Q: What does PBE+D3(BJ) give for a neutral Cu-on-Sn antisite in SnCuO2 in P4mm (32-atom cell) (remark: doubtful: the average over energy may be far from the value at the Fermi level itself, and can even change the other way)?
A: The mean density of states in a window of roughly ±0.4 eV centred on EF is 0.445 states/eV per atom.

Task: estimate the DFT-LDA result for the (11-20) surface of Si2GeSn in P3m1 (6.1 Å film, hydrogen-capped).
Answer: E_vac − E_VBM 5.03 eV

Q: What does r2SCAN+D3(BJ)-ATM give for a neutral N vacancy (next to 1 Hf and 5 Ti) in Hf2Ti3N5 in I4/mmm (50-atom cell, from the pure elements) (remark: doubtful: it includes the strain energy of another functional's geometry)?
A: The E_f is 3.14 eV.

Task: estimate the PBEsol0 result for CdZnO2(11-20) surface in P3m1 (film 10.1 angstroms in thickness).
Answer: calculated Eg^dir 2.706 eV